Simulation summary

1. molybdenum mononitride (No. 194), Ge$_{\mathrm{Mo}}$ center (site 1 of 2), 1 in every 16 substituted: vdW-DF3-opt1 (remark: doubtful: it includes the strain energy of another functional's geometry) substitution energy 3.08 eV
2. YSc4AlN6 (Pmmm), In substituting for Sc (site 1 of 2), 1 in 8: PET-OMat-S (machine-learned potential) substitution energy 4.45 eV
3. SC16 gallium arsenide, substitutional Br impurity at the As site, 1/16 substitution: r²SCAN+rVV10 (remark: doubtful: it includes the strain energy of another functional's geometry) substitution energy 0.46 eV
4. zinc metasilicate ilmenite, B-on-Zn substitution, 1 in 8: HSE06 (remark: doubtful: it includes the strain energy of another functional's geometry) substitution energy 2.57 eV
5. Ca$_{3}$Zn$_{4}$ (No. 12), In$_{\mathrm{Zn}}$ center (8-fold site), 1 in every 20 substituted: PET-OMat-S (machine-learned potential) substitution energy -0.26 eV
6. C$_{3}$Hf$_{2}$OZr$_{2}$ (No. 166), S$_{\mathrm{O}}$ center, 1 in every 4 substituted: MACE-MPA-0 (machine-learned potential) substitution energy 2.74 eV
7. Al$_{2}$GaHf (No. 139), Si$_{\mathrm{Al}}$ center, 1 in every 18 substituted: PBEsol substitution energy -0.25 eV
8. Mg2RuH4 (Cmcm), Mn substituting for Ru, 1 in 8: PET-OMat-S (machine-learned potential) substitution energy 1.32 eV
9. Bi2Te3-type diindium tritelluride (No. 166), Ga$_{\mathrm{In}}$ center, 1 in every 14 substituted: LDA (remark: doubtful: it includes the strain energy of another functional's geometry) substitution energy 0.30 eV
10. H$_{6}$IrK$_{2}$Na (No. 225), Pt$_{\mathrm{Ir}}$ center, 1 in every 4 substituted: LDA (remark: doubtful: it includes the strain energy of another functional's geometry) substitution energy 0.65 eV
11. Ag$_{2}$GeS$_{4}$Sb (No. 31), Se$_{\mathrm{S}}$ center (site 2 of 3), 1 in every 16 substituted: SOGGA (remark: doubtful: it includes the strain energy of another functional's geometry) substitution energy 0.04 eV
12. C15 TaV$_{2}$, Ag$_{\mathrm{V}}$ center, 1 in every 16 substituted: HSE06 (remark: doubtful: it includes the strain energy of another functional's geometry) substitution energy 0.71 eV